Calculated properties

Calculations on Rh<sub>3</sub>S<sub>8</sub> [R-3, #148] with r²SCAN yield a reflectance (633 nm) of 46 %, a plasmonic quality factor −ε<sub>1</sub>/ε<sub>2</sub> at 633 nm of 0.00 and a 633 nm reflectivity contrast between light polarizations of 10 points.
Calculations on UBe16C9 [R-3m] (wavelength: 633, thickness: 10) with r²SCAN yield a reflectance (633 nm) of 26 %, a plasmonic quality factor −ε<sub>1</sub>/ε<sub>2</sub> at 633 nm of 0.00, a L* value of 60, a CIELAB red–green component of 1, a b* color value (+ yellow, − blue) of -3 and a C*<sub>ab</sub> of 3.
Calculations on SnCdCa [P-62m, #189] (wavelength: 633, thickness: 10) with r²SCAN yield a reflectance (633 nm) of 63 %, a plasmonic quality factor −ε<sub>1</sub>/ε<sub>2</sub> at 633 nm of 0.03, a L* value of 82, a CIELAB red–green component of 1, a b* color value (+ yellow, − blue) of 3 and a C*<sub>ab</sub> of 3.
With r²SCAN, we obtain for KIrO3 [Cmcm] (wavelength: 633, thickness: 10) a reflectance (633 nm) of 14 %, a plasmonic quality factor −ε<sub>1</sub>/ε<sub>2</sub> at 633 nm of 0.00, a L* value of 54, a CIELAB red–green component of -9, a b* color value (+ yellow, − blue) of -11 and a C*<sub>ab</sub> of 14.
With r2SCAN+D4, we obtain for ZrTe [P-6m2, #187] a reflectance (633 nm) of 44 % and a solar absorptance of a flat surface of 53 %.
With r²SCAN, we obtain for Nb4SiTe4 [Pbam] (wavelength: 633, thickness: 10) a reflectance (633 nm) of 37 %, a plasmonic quality factor −ε<sub>1</sub>/ε<sub>2</sub> at 633 nm of 0.00, a L* value of 69, a CIELAB red–green component of -3, a b* color value (+ yellow, − blue) of 0.00 and a C*<sub>ab</sub> of 3.
Calculations on RhSr<sub>2</sub>Li [Fm-3m, #225] (wavelength: 633, thickness: 10) with GGA-PBEsol yield a reflectance (633 nm) of 56 %, a plasmonic quality factor −ε<sub>1</sub>/ε<sub>2</sub> at 633 nm of 0.36, a L* value of 79, a CIELAB red–green component of 3, a b* color value (+ yellow, − blue) of -1 and a C*<sub>ab</sub> of 3.
With r²SCAN, we obtain for TiS<sub>2</sub> [P-3m1, #164] (wavelength: 633, thickness: 10) a reflectance (633 nm) of 46 %, a plasmonic quality factor −ε<sub>1</sub>/ε<sub>2</sub> at 633 nm of 0.00, a L* value of 74, a CIELAB red–green component of -8, a b* color value (+ yellow, − blue) of 17 and a C*<sub>ab</sub> of 19.